{"compound": "monoclinic HfO2(-111) hydroxylated to 2.3 bridged and 2.3 terminal OH groups/nm²", "system": "N atom (bonded to 3 Si, and to Hf of the surface) of intact adsorbed trisilylamine, 0.76 nm⁻² coverage", "method": "HSE06 ΔSCF on r2SCAN+rVV10 geometries", "remark": "its lab check passed, but had no case like this", "N 1s binding energy (referenced to the vacuum level of the adsorbate-free surface, calibrated to one measured line) [eV]": 402.41}
{"compound": "amorphous In-Zn-O with In:Zn = 1:2", "system": "H atom (neighbours Zn at 1.61 Å (which has 3 O), Zn at 1.76 Å (3 O); nearest O at 2.76 and 2.77 Å) at an O vacancy holding one H (charge +1; as H on metal; the missing O was bonded to 1 In and 3 Zn; nearest metals Zn at 1.6 Å, Zn at 2.3 Å, In at 2.3 Å, Zn at 2.9 Å and Zn at 3.6 Å)", "method": "LAK on r2SCAN geometries", "remark": "such values missed their lab check, which had only other elements; a learned potential made the glass; includes a lasting rearrangement of the glass; the sign means little, as η is near 1", "nuclear quadrupole coupling constant C_Q of ²H [MHz]": 0.049, "quadrupole asymmetry parameter η": 0.99}
{"compound": "gas-phase reaction Te(SiMe3)2 + H2O → Te(SiMe3)(OH) + SiHMe3", "method": "transition-state theory on CCSD(T)//PBE0-D3(BJ)", "remark": "not checked against measurements; the barrier from the reactants' complex may be much higher", "log10 k_eff (s⁻¹) per molecule at 100 Pa co-reactant pressure and 200 °C": -31.6, "log10 k_eff (s⁻¹) per molecule at 100 Pa co-reactant pressure and 300 °C": -25.6, "log10 k_eff (s⁻¹) per molecule at 100 Pa co-reactant pressure and 400 °C": -21.3}
{"compound": "low-density a-InGaZnO4 (5.24 g/cm³) with interstitial H", "system": "in charge state -1, bonded as H–O(Zn)(In)2 with O–Zn 2.15 Å and O–In 2.21, 2.31 Å, next O 2.83 Å from H", "method": "r2SCAN meta-GGA", "remark": "a learned potential made the glass; this method's wavenumbers just missed their lab check", "harmonic vibrational frequency of the O-H stretch [cm-1]": 3744, "oxygen–hydrogen bond length [Å]": 0.967, "Bader charge of H [e]": 0.58}
{"compound": "cubic Y2O3", "space_group": "Ia-3, No. 206", "system": "zinc on the yttrium site, Wyckoff 24d, CN = 6 (O), d_avg = 2.28 Å", "method": "HSE06 hybrid DFT", "remark": "a charge may not be stable; a further charge may be stable; not checked against measurements", "most positive stable charge [e]": 2}
{"compound": "amorphous RuO2 film on Ru(0001) bearing 3.8 OH/nm² (model of the native oxide on Ru)", "system": "reaction O-H* + HfCl4 → O-HfCl3* + HCl at a full inhibitor layer of (dimethylamino)trimethylsilane (bound by SiMe3(NMe2) + H* → SiC3H9* + C2H7N; 2.5 per nm²), 1.57 nm² periodic slab, gas held at 10 Pa", "method": "transition-state theory on optB88-vdW//r2SCAN+rVV10", "remark": "not checked against measurements; from a constrained structure, not a true saddle; its electronic state is in doubt; one patch of a glass that a learned potential made; other bonds change too; the inhibitors move aside, over an unknown barrier; the top may be a constrained point on the way into the layer; with estimated vibrations", "log10 of the site-normalized net reaction rate in s⁻¹ at 150 °C, with competing channels neglected": -8.4, "log10 of the site-normalized net reaction rate in s⁻¹ at 250 °C, with competing channels neglected": -7.2, "log10 of the site-normalized net reaction rate in s⁻¹ at 350 °C, with competing channels neglected": -6.3}
{"compound": "Si-site N complexed with H in the vicinity of the Si(001)–Al2O3 interface", "system": "3.5 Å beneath the top (001) surface of Si in contact with Al2O3, interface 1", "method": "r2SCAN meta-GGA", "remark": "one site in one model; the passivant doesn't stay bonded at the defect; not checked against measurements", "passivation reaction energy referenced to molecular H2 (E_F at Si mid-gap, negative = exothermic) [eV]": -0.72}
{"compound": "ZrNiAl-type LaPdSn", "system": "cell and coordinates from the r²SCAN meta-GGA", "method": "PBEsol + Boltzmann transport with a constant mean free path", "remark": "the same calculation in r2SCAN missed its lab check; so anisotropic that a polycrystal's value can lie far from the mean", "ordinary Hall coefficient R_0 at 295 K in a weak field parallel to a (negative for electron-like carriers) [×10⁻¹⁰ m³/C]": 5.43, "ordinary Hall coefficient R_0 in the low-field limit (T = 295 K, H ∥ c, negative for electrons) [×10⁻¹⁰ m³/C]": -37.1, "ordinary R_H at 295 K (low-field limit, directional average, negative if electron-like) [×10⁻¹⁰ m³/C]": -8.75}
{"compound": "ordered Ge0.25Si0.75", "space_group": "P-4m2, No. 115", "system": "molybdenum on the silicon site, ordered alloy, Wyckoff 1c, NN: 4 Si, d_avg = 2.36 Å, growth limit of lowest defect formation energy, Δμ(Mo) = -1.41 eV, Δμ(Si) = 0 eV vs. elements", "method": "r2SCAN with HSE06 band edges", "remark": "not checked against measurements", "energy of formation for net charge +2 with the electron chemical potential at the VBM [eV]": 5.02, "energy of formation for net charge +1 with the electron chemical potential at the VBM [eV]": 4.67, "energy of formation for net charge 0 with the electron chemical potential at the VBM [eV]": 4.17, "energy of formation for net charge -1 with the electron chemical potential at the VBM [eV]": 5.02, "E_form (E_F at midgap) [eV]": 4.17}
{"compound": "W_Ti in a-Ti35Al15N50", "system": "avg. over sites", "method": "RPBE on r2SCAN geometries", "remark": "not checked against measurements; a learned potential made the glass; sites were chosen for an easy hop of the host's atom", "migration energy for exchange with a neighbouring Ti vacancy [eV]": 0.69}
{"compound": "a free-standing (001) film of 6 cation layers cut from polar orthorhombic (Pca21) Hf0.5Zr0.5O2", "system": "polar axis c, Hf and Zr in alternate planes, with 1 × (O replaced by 2 F) on each face per 26 Å² cell, faces named by its polarization as cut", "method": "one-shot HSE06 on r2SCAN+rVV10 orbitals and geometries", "remark": "not checked against measurements; the film left that phase as it relaxed, and what it became depends on the search; rough, as the bare film leaves this phase", "oxygen-to-fluorine substitution energy of the bare film per O replaced by 2 F (reactant HF, byproduct H2O, negative if favorable) [eV]": -2.484}
{"compound": "B-doped layered hexagonal Al0.67Sc0.33N (16.7% of cation sites, layers held flat)", "system": "on a wurtzite-phase (0001) template at -1% epitaxial strain, single quasirandom Al24Sc16B8N48 supercell", "method": "r2SCAN+rVV10", "Q_Bader(Al), mean [e]": 2.50, "Q_Bader(Sc), mean [e]": 1.88, "Q_Bader(B), mean [e]": 2.25, "Q_Bader(N), mean [e]": -2.25}
{"compound": "charge-compensated La/Y co-doped polar orthorhombic HfO2 (Pca2_1) with La on 6.25% and Y on 6.25% of cation sites and vacancies on 3.12% of O sites", "system": "stress-free, one SQS (Hf28La2Y2O62), homogeneous switching, polar layers become spacers and spacers become polar", "method": "HSE06 on r2SCAN+rVV10 geometries", "calculated band-gap energy (at the transition state) [eV]": 5.3}
{"compound": "monoclinic ZrO2", "space_group": "P21/c", "system": "Ge on Zr's site next to a vacancy of O, charge 0, on the O site with 3 Zr at 2.05 to 2.16 Å", "method": "r2SCAN meta-GGA", "remark": "such values missed their lab check, which had only other elements", "initial-state Zr 3d core-level binding energy shift relative to the pristine crystal for an atom 2.6 Å from the defect center [eV]": 0.06, "initial-state Zr 3d core-level binding energy shift relative to the pristine crystal for an atom 3.1 Å from the defect center [eV]": 0.27, "initial-state Zr 3d core-level binding energy shift relative to the pristine crystal for an atom 3.9 Å from the defect center [eV]": -0.04, "initial-state Zr 3d core-level binding energy shift relative to the pristine crystal for an atom 4.3 Å from the defect center [eV]": -0.26}
{"compound": "amorphous SiO2 with 4.1 OH per nm²", "system": "bis(cyclopentadienyl)ruthenium adsorbed on a full inhibitor layer of butylphosphonic acid (bound by BuPO3H2 + OH* → PC4H10O3* + H2O; 3.4 per nm²), less one molecule per cell,, 1.45 nm² cell", "method": "optB88-vdW//r2SCAN+rVV10", "remark": "not checked against measurements; one patch of a glass that a learned potential made; the slab has a lower form", "adsorption energy for molecular (undissociated) adsorption, negative if favourable [eV]": -1.27}
{"compound": "all-amorphous Al2O3-on-InGaZnO4 stack", "system": "Ga atom (bonded to 3 O at 1.83 to 1.98 Å and 1 N at 1.89 Å; bonded to the added N; 3.9 Å into the amorphous InGaZnO4 from the interface) at an O vacancy with added N (charge -1; 2.5 Å into the amorphous InGaZnO4 from the interface) in a stack", "method": "PBEsol ΔSCF on HSE06 geometries", "remark": "atoms' shifts narrowly missed their lab check; one small model of the interface; includes a wider rearrangement of the stack", "change in the same atom's Ga 2p binding energy on introducing the defect [eV]": -0.55, "initial-state Ga 2p binding energy shift relative to the same atom in the defect-free structure [eV]": -0.37, "final-state (screening) contribution to the Ga 2p binding energy shift relative to the same atom in the defect-free structure [eV]": -0.18}
{"compound": "amorphous In-Ga-Zn-O (In:Ga:Zn = 10:1:1)", "system": "In atom (with a share of the trapped electrons; neighbours O at 2.10, 2.12, 2.20, 2.30 and 2.39 Å; nearest metal In at 3.15 Å; 2.09 Å from the defect) at an O vacancy (charge 0; the missing O was bonded to 3 In; nearest metals In at 1.7 Å, In at 2.1 Å, In at 2.1 Å, In at 3.1 Å and In at 3.6 Å)", "method": "HSE06 ΔSCF on r2SCAN geometries", "remark": "not checked against measurements; a learned potential made the glass", "In 3d binding energy relative to the average for indium in the defect-free film [eV]": -0.01}
{"compound": "orthorhombic antipolar ZrO2 (space group No. 61, Pbca) containing cerium on 6.25% of its cation sites", "system": "epitaxial constraint: polar phase (111), biaxial strain -3%, orientation of lowest energy for this phase, 1 SQS, Zr30Ce2O64", "method": "GGA-PBEsol", "remark": "not checked against measurements", "relative energy (polar Pca2_1 film = 0) [meV per formula unit]": -9.2}
{"compound": "bixbyite In2O3", "space_group": "Ia-3, No. 206", "system": "molybdenum on the indium site, indium site having 6 oxygen neighbours, mean distance 2.19 Å, excess of spin-up over spin-down worth 1 μB at charge +2 and 2 μB at charge +1, charge +2 relaxed to a metastable form", "method": "HSE06 hybrid DFT", "remark": "such barriers missed their lab check, and real ones can be far lower", "classical barrier to electron trapping by the defect in charge state +2, from configuration-coordinate curves [eV]": 0.05, "non-radiative electron-capture barrier by Marcus theory, starting from charge state +2 [eV]": 0.05}
{"compound": "P21/c ZrO2 with 6.25% of the cations replaced by La, charge-balanced by O vacancies at 1.56% site concentration", "system": "epitaxial constraint: polar phase (111), biaxial strain -3%, orientation of lowest energy for this phase, 1 SQS, Zr30La2O63", "method": "HSE06 on r2SCAN+rVV10 geometries", "remark": "not checked against measurements", "calculated band-gap energy (counting any defect levels) [eV]": 4.9}
{"compound": "gaseous IrMe2", "system": "name: dimethyliridium", "method": "ωB97M-V//ωB97X-D3(BJ)", "remark": "a ground state's spin is unsure", "proportion of Ir 5d character in the extra electron's orbital in the optimised anion structure [%]": 80, "proportion of Ir 6s character in the extra electron's orbital in the optimised anion structure [%]": 15, "excess-electron orbital RMS radius (optimised anion) [Å]": 1.4}
{"compound": "amorphous Ga-Zn-O with Ga:Zn = 5:1", "system": "Ga atom (neighbours O at 1.84, 1.85, 1.90 and 2.28 Å; nearest metal Ga at 2.96 Å; 2.5 Å from the defect) with the most spin in its sphere at an O vacancy (charge +1; the missing O was bonded to 2 Ga and 1 Zn; nearest metals Ga at 1.7 Å, Ga at 2.5 Å, Zn at 2.8 Å, Ga at 3.4 Å and Ga at 3.6 Å)", "method": "r2SCAN meta-GGA", "remark": "not checked against measurements; a learned potential made the glass; it may ionize in a larger cell; this method's Ga and In couplings were 30 to 70% too small in two measured radicals; the isotropic part lacks core polarization; this form is never the stable one in HSE06", "Fermi contact term of the ⁶⁹Ga nucleus [MHz]": 1623, "principal hyperfine parameter A_ii(⁶⁹Ga), smallest by absolute value [MHz]": 1583, "⁶⁹Ga HFC tensor principal value of intermediate magnitude [MHz]": 1585, "⁶⁹Ga hyperfine coupling A_zz (largest-magnitude principal value) [MHz]": 1700}
{"compound": "BaTiO3", "space_group": "P4mm, No. 99", "system": "tetragonal perovskite structure, in tension along [110], other stresses relaxed", "method": "r2SCAN meta-GGA", "remark": "in r2SCAN the structure is unstable, or nearly so, even before it's strained", "separation of the barium–oxygen neighbours most extended by the load at 0% applied tensile strain [Å]": 2.813, "separation of the barium–oxygen neighbours most extended by the load at 1% applied tensile strain [Å]": 2.840, "separation of the barium–oxygen neighbours most extended by the load at 2.5% applied tensile strain [Å]": 2.882, "separation of the barium–oxygen neighbours most extended by the load at 5% applied tensile strain [Å]": 2.951, "separation of the barium–oxygen neighbours most extended by the load at 7.5% applied tensile strain [Å]": 3.020, "separation of the barium–oxygen neighbours most extended by the load at 10% applied tensile strain [Å]": 3.090}
{"compound": "4H-SiC", "space_group": "P63mc, No. 186", "system": "defect pair of a silicon vacancy and nitrogen on the carbon site, 4H polytype, charge -3, on the Si site with 4 C at 1.88 to 1.89 Å and the C site with 4 Si at 1.88 to 1.90 Å, atom: Si with 1 N at 1.76 Å and 3 C at 1.88 to 1.90 Å, 1.8 Å from the defect", "method": "r2SCAN ΔSCF", "remark": "such values missed their lab check; the frozen core may make Si's shifts 10 to 20% too large", "Si 2p core-level shift relative to the same site in the perfect crystal [eV]": -0.66, "Si 2p XPS chemical shift vs. the mean of all silicon sites in the defect-free crystal [eV]": -0.64, "Si 2p BE shift due to initial-state effects, relative to the same lattice site in the pristine bulk [eV]": -0.75, "ΔE_B(Si 2p) due to final-state effects (vs. the same site in the pristine host) [eV]": 0.09}
{"compound": "ScAl7N8", "space_group": "Cm", "system": "Ta on Sc's site, an ordered alloy", "method": "r2SCAN meta-GGA", "remark": "the spin is unsure", "number of unpaired electrons (q = +2)": 0.0, "number of unpaired electrons (q = +1)": 1, "number of unpaired electrons (q = 0)": 2, "number of unpaired electrons (q = -1)": 3, "m_loc(Ta), q = +1, PAW-sphere projection [μ_B]": 0.62, "m_loc(Ta), q = 0, PAW-sphere projection [μ_B]": 1.15}
{"compound": "Zr adatom on Al-terminated D023 Al3Zr(101)", "system": "without reconstruction, thermodynamically most stable termination", "method": "RPBE", "remark": "the same calculation in r2SCAN missed its lab check on pure metals' adatoms; its lowest form is Zr on Al's site plus Al adatom; a lower path may exist; may include the magnetism of the slab's underside; uses lower magnetic states in which it wasn't relaxed", "diffusion barrier E_m along [010] [eV]": 1.20, "sum of formation and migration energies for diffusion along [010], stoichiometric composition at 300 °C [eV]": 2.71, "migration energy in the [010] direction referenced to the lowest metastable state on the path [eV]": 0.67, "hopping barrier across [010] [eV]": 1.77, "ΔE_f + ΔE_m for diffusive transport perpendicular to [010], stoichiometric crystal at 300 °C [eV]": 3.28, "migration energy barrier E_m across [010] with respect to the path's lowest metastable configuration [eV]": 1.24}
{"compound": "Si(100)-(2×1), with one OH and one H on each dimer, and every OH on the same side of the row, after replacing 1.7 OH per nm² by F", "system": "reaction OH(surface) + HF(g) → F(surface) + H2O(g), 1.18 nm² cell", "method": "rev-vdW-DF2//r2SCAN+rVV10", "remark": "r2SCAN+rVV10 missed its lab check on metals", "mean ΔE_rxn from zero up to this coverage [eV]": -0.34, "interval-averaged reaction energy (coverage from 0.8/nm² to the current coverage) [eV]": -0.35}
{"compound": "gaseous SeO", "system": "name: selenium monoxide", "method": "ωB97M-V//ωB97X-D3(BJ)", "remark": "not checked against measurements", "vertical ionization potential [eV]": 10.10, "adiabatic ionization energy [eV]": 9.99, "E(neutral) − E(anion) with both at the neutral equilibrium geometry [eV]": 1.30, "anion vertical electron detachment energy (VEDE) [eV]": 1.57}
{"compound": "Ru(0001) surface with a monolayer of hydrogen adsorbed at fcc hollow sites", "system": "F atom (bonded to Ru of the surface) of adsorbed atomic F, 0.99 nm⁻² coverage", "method": "PBEsol ΔSCF on r2SCAN+rVV10 geometries", "remark": "its lab check passed, but had no case like this; at best metastable, as a reacted form is lower", "F 1s core-level binding energy relative to E_F (calibrated against one experimental peak) [eV]": 681.63}
{"compound": "SrHg2In2", "space_group": "I4/mmm, No. 139", "system": "cell and coordinates from the r²SCAN meta-GGA", "method": "PBEsol + Boltzmann transport with a constant mean free path", "remark": "the same calculation in r2SCAN missed its lab check", "apparent charge-carrier density from the modulus of the mean Hall constant at 295 K [×10²² cm⁻³]": 3.49, "Hall mobility per nanometre of carrier mean free path (T = 295 K) [cm2/V·s]": 1.25}
{"compound": "reaction Rh(cyclo[CH2CH2CHCHCH2CHCHCH])(EtCp)* → Rh(EtCp)* + cyclo[CH2CH2CHCHCH2CHCHCH]* on Rh(211)", "method": "RPBE//rev-vdW-DF2", "remark": "close to its periodic image, so may depend on the cell's size; the barrier may be far too high, as the path may not begin at the reactant's lowest pose", "E_TS − E_IS, with the adsorbed reactant as initial state [eV]": 0.68}
{"compound": "vanadium on Mo's site beside a vacancy of Se in free-standing monolayer 2H-MoSe2", "method": "r2SCAN+rVV10", "remark": "such values missed their lab check", "trap level E_t − E_v (-1/-2) [eV]": 2.10, "trap depth E_c − E_t (-1/-2) [eV]": -0.53, "vacuum-referenced (-1/-2) charge transition level [eV]": -3.48}